r2SCAN gives OsSi2 (Cmce) a density of 9.66 g/cm³, an energy above competing phases of -105 meV/atom and a cohesive energy of 6.30 eV/atom. In experiments on OsSi2 (Cmce), the density is 9.66 g/cm³ (orthorhombic). r2SCAN predicts that CaRa2O3 (P-3m1, trigonal) has a density of 7.48 g/cm³, an energy above competing phases of 132 meV/atom and a cohesive energy of 4.88 eV/atom. r2SCAN+rVV10 gives Sc4BiTe3 (I4/mmm, tetragonal) a density of 6.27 g/cm³, an energy above competing phases of 56 meV/atom, a cohesive energy of 4.55 eV/atom and a states at Fermi level of 0.62 per eV per atom. r2SCAN gives FeSbTe (P21/c, monoclinic) a density of 7.91 g/cm³, an energy above competing phases of 82 meV/atom, a cohesive energy of 3.17 eV/atom and a states at Fermi level of 0.13 per eV per atom. In experiments on it, the density is 7.97 g/cm³ (arsenopyrite type, 298 K, X-ray density). r2SCAN gives KOs2O6 (Fd-3m) a density of 6.67 g/cm³, an energy above competing phases of 21 meV/atom, a cohesive energy of 5.11 eV/atom and a states at Fermi level of 0.25 per eV per atom. r2SCAN gives Ni5SrP2 (Immm, orthorhombic) a density of 6.77 g/cm³, an energy above competing phases of 44 meV/atom, a cohesive energy of 4.55 eV/atom and a states at Fermi level of 0.67 per eV per atom. r2SCAN predicts that Mg3Se2S (Cmc21, orthorhombic) has a density of 2.91 g/cm³, an energy above competing phases of 10 meV/atom and a cohesive energy of 3.72 eV/atom. r2SCAN predicts that TiScAs (P4/nmm, tetragonal) has a density of 5.20 g/cm³, an energy above competing phases of -57 meV/atom, a cohesive energy of 4.98 eV/atom and a states at Fermi level of 0.78 per eV per atom.